Calculated properties

When tetragonal Sc₃ZnAl₂(110) surface (#123) (slab thickness = 9.3 Å) is calculated with HISS (remark: doubtful: it includes the strain energy of another functional's geometry), the surface energy is 1.43 J/m².

We ran HSE06 on a (101̄0) slab of hexagonal platinum (Pt) (#194) (slab thickness = 9.5 Å) (remark: doubtful: it includes the strain energy of another functional's geometry) and found that its surface energy is 1.25 J/m². As measured, Pt (Fm-3m) has a mean surface energy of 2.28 J/m² (polycrystal).